According to DFT (r2SCAN), Ag2 In9 La3 (space group Immm) has a width of hyperbolic range of 0.00 eV and a mean interband ε2 from 800 to 2500 nm of 39.